Simulation summary

| formula | space group | system | method | result |
|---|---|---|---|---|
| TiMo3C2P2 | P3m1, No. 156 | - | GGA-PBEsol | DOS within ~0.2 eV of EF 0.513 states/eV per atom; Voigt–Reuss–Hill shear modulus 110.6 GPa; VRH-averaged elastic modulus E 287.3 GPa; elastic tensor component C11 344.1 GPa; elastic tensor component C12 129.6 GPa; elastic tensor component C13 216.6 GPa |
| rock-salt cadmium selenide | - | +1.2% (110) biaxial strain | PBEsol+SOC | DOS within ~0.2 eV of EF 0.318 states/eV per atom; average band velocity magnitude at EF 3.862 10⁵ m/s |
| PdNiSi4 | R-3m, No. 166 | - | DFT-LDA | DOS within ~0.2 eV of EF 0.330 states/eV per atom |
| TaWN2 | Pmn21 | - | WC | DOS within ~0.2 eV of EF 0.505 states/eV per atom |
| Ta2CrMn2Re | C2/m | - | BLYP | DOS within ~0.2 eV of EF 1.249 states/eV per atom; near-EF spin polarization 6.19 %; largest on-site spin moment 1.263 μB |
| FeSi2 | P4/mmm | +1% uniaxial strain along [001] | rVV10 | DOS within ~0.2 eV of EF 0.439 states/eV per atom; average band velocity magnitude at EF 2.386 10⁵ m/s; energy relative to the unstrained structure 1.500 meV per atom; σ (uniaxial, tension positive) 3.766 GPa |
| Cu2ZnPbS2Se2 | Fmm2, No. 42 | - | optB88-vdW | DOS within ~0.2 eV of EF 0.391 states/eV per atom; Voigt–Reuss–Hill shear modulus 17.82 GPa; VRH-averaged elastic modulus E 48.24 GPa; Hill-averaged Poisson ratio 0.354; speed of sound (longitudinal, polycrystalline) 3.779 km s⁻¹; transverse sound velocity vt of the polycrystalline aggregate 1.798 km s⁻¹ |
| TiCoAgCu | P4mm, No. 99 | - | DFT-LDA | DOS within ~0.2 eV of EF 0.878 states/eV per atom; average band velocity magnitude at EF 2.383 10⁵ m/s |
| V3Nb | P4/mmm | - | r2SCAN meta-GGA | DOS within ~0.2 eV of EF 1.725 states/eV per atom; average band velocity magnitude at EF 3.515 10⁵ m/s; polarization-averaged intraband plasma energy 7.423 eV; ωp (basal plane) 7.397 eV; c-axis unscreened plasma energy 7.475 eV; mean ρ0 × λ over crystal directions 3.951 10⁻¹⁶ Ω m² |
| Rh2In3 | P-3m1, No. 164 | under 4 GPa pressure | vdW-DF-cx | DOS within ~0.2 eV of EF 0.623 states/eV per atom |
| CdZrZnSn | Pmmm, No. 47 | - | HSE06 hybrid DFT | DOS within ~0.2 eV of EF 0.260 states/eV per atom; average band velocity magnitude at EF 8.098 10⁵ m/s |
| Ti2HfMo2 | R-3m, No. 166 | - | MS0 | DOS within ~0.2 eV of EF 1.114 states/eV per atom |